Computed values

formula & space group & case & theory & remark & substitution energy E$_{sub}$ [eV] \\
\hline
Co$_{4}$InSe$_{8}$ & No. 119 & P dopant on a Se site (PSe) (3-fold site), 1/16 substitution & r2SCAN-L & - & 0.46 \\
KSe & P-62m & Ca substituting for K (site 1 of 2), 1 in 18 & r2SCAN & doubtful & -1.28 \\
Pd3NiSi4 & Pm & Ga substituting for Si (site 2 of 4), 1 in 16 & r2SCAN+SOC & doubtful: it includes the strain energy of another functional's geometry & -0.34 \\
MgSnPAs & No. 24 & Ca dopant on a Mg site (CaMg), 1/10 substitution & r2SCAN & - & -0.40 \\